Calculated properties

HSE06//r2SCAN+rVV10 run on HF/a-HfO2 at 0.8 HF adsorbed per nm², with 6.7 OH per nm² before adsorption, 1.20 nm² cell (remark: a rebuilt layer, which a real surface needn't reach; one patch of a glass that a learned potential made) finished: shift of the vacuum level from the unmodified surface (against the potential deep in the slab) = -0.17 eV
HSE06//r2SCAN+rVV10 run on Si(110):H (one H per top Si atom) after 7.2 nm⁻² of the H is displaced by Cl, 1.25 nm² cell (remark: r2SCAN+rVV10 missed its lab check on level shifts) finished: shift of the vacuum level from the unmodified surface (against the potential deep in the slab) = 1.15 eV
HSE06//r2SCAN+rVV10 run on a rearranged form of amorphous Al2O3 with F, after adsorbing 3.6 HF per nm², 1.11 nm² cell (remark: a rebuilt layer, which a real surface needn't reach; one patch of a glass that a learned potential made) finished: shift of the vacuum level from the unmodified surface (against the potential deep in the slab) = -0.11 eV